{"compound": "Sr3Ir2O7", "space_group": "P2/c", "system": "V_O (q = 0), O-rich", "method": "r2SCAN", "formation energy [eV]": 3.25}